Computed values

compound & case & theory & remark & Ti 2p3/2 binding energy shift relative to the substrate peak [eV] \\
\hline
bare TiN(100) surface & surface Ti atom (bonded to 5 N, and to N of the adsorbate; 0.1 Å below the adsorbate-free surface's top heavy atom) beside intact adsorbed BuNH2, adsorbate coverage of 0.86 per nm² & RPBE ΔSCF on r2SCAN+rVV10 geometries & its lab check passed, but had no case like this & 0.12 \\